LaCuP2 (P4/nmm) by r2SCAN+rVV10 -> highest Drude plasma frequency along any direction 6.09 eV, ħω_p,max − ħω_p,min 5.11 eV
NiTe (#166) by r2SCAN+rVV10 -> highest Drude plasma frequency along any direction 5.98 eV, ħω_p,max − ħω_p,min 1.66 eV
Ho2Sb5 (#11) by r2SCAN+rVV10 -> highest Drude plasma frequency along any direction 2.27 eV, ħω_p,max − ħω_p,min 1.36 eV
Ni2TaTe3 (P21/m) by r2SCAN+rVV10 -> highest Drude plasma frequency along any direction 3.02 eV, plasma frequency averaged over directions in the layer plane 2.31 eV
YTlO (#129) by r2SCAN+rVV10 -> highest Drude plasma frequency along any direction 5.90 eV, ħω_p,max − ħω_p,min 4.77 eV
Ru3Sc5 (#193) by r2SCAN+rVV10 -> highest Drude plasma frequency along any direction 3.36 eV, ħω_p,max − ħω_p,min 1.20 eV
Nb5Sr2O9 (#123) by r2SCAN+rVV10 -> highest Drude plasma frequency along any direction 3.69 eV, ħω_p,max − ħω_p,min 2.32 eV
Bi2AuLa (#129) by r2SCAN+rVV10 -> highest Drude plasma frequency along any direction 5.09 eV, intermediate plasma frequency ω_p normalized to the smallest ω_p 1.9
Ba2Ga2Se (R-3m) by r2SCAN+rVV10 -> highest Drude plasma frequency along any direction 2.27 eV, intermediate plasma frequency ω_p normalized to the smallest ω_p 1.9
Ru2Y6N3 (#123) by r2SCAN+rVV10 -> highest Drude plasma frequency along any direction 4.44 eV, ħω_p,max − ħω_p,min 3.24 eV
ordered CuTe0.25S0.75 (#166) by r2SCAN+rVV10 -> highest Drude plasma frequency along any direction 4.64 eV, ħω_p,max − ħω_p,min 3.39 eV
In3Pd2 (#164) by r2SCAN+rVV10 -> highest Drude plasma frequency along any direction 6.27 eV, ħω_p,max − ħω_p,min 1.45 eV
NbNiTe5 (#63) by r2SCAN+rVV10 -> highest Drude plasma frequency along any direction 4.05 eV, ħω_p,max − ħω_p,min 2.66 eV
La3Ge4Br (#115) by r2SCAN+rVV10 -> highest Drude plasma frequency along any direction 1.97 eV, intermediate plasma frequency ω_p normalized to the smallest ω_p 4.2
AgSrGe (#194) by r2SCAN+rVV10 -> highest Drude plasma frequency along any direction 4.70 eV, ħω_p,max − ħω_p,min 1.56 eV
MoIn10S2 (P3m1) by r2SCAN+rVV10 -> highest Drude plasma frequency along any direction 8.00 eV, ħω_p,max − ħω_p,min 5.41 eV
Cd2Au3Ti2 (#139) by r2SCAN+rVV10 -> highest Drude plasma frequency along any direction 5.19 eV, ħω_p,max − ħω_p,min 2.00 eV
Mo2S3 (#11) by r2SCAN+rVV10 -> highest Drude plasma frequency along any direction 4.64 eV, ħω_p,max − ħω_p,min 3.62 eV
SnZr2B (#194) by r2SCAN+rVV10 -> highest Drude plasma frequency along any direction 4.66 eV, ħω_p,max − ħω_p,min 2.75 eV
LaGe (#62) by r2SCAN+rVV10 -> highest Drude plasma frequency along any direction 3.76 eV, intermediate plasma frequency ω_p normalized to the smallest ω_p 1.0
Zr4P3Te2 (#160) by r2SCAN+rVV10 -> highest Drude plasma frequency along any direction 3.36 eV, ħω_p,max − ħω_p,min 1.87 eV
Th3Pd5 (P-62m) by r2SCAN+rVV10 -> highest Drude plasma frequency along any direction 3.98 eV, ħω_p,max − ħω_p,min 0.92 eV
BiIn3Cs (#129) by r2SCAN+rVV10 -> highest Drude plasma frequency along any direction 3.82 eV, ħω_p,max − ħω_p,min 3.04 eV
Al3ZrC3 (#194) by r2SCAN+rVV10 -> highest Drude plasma frequency along any direction 5.16 eV, ħω_p,max − ħω_p,min 4.16 eV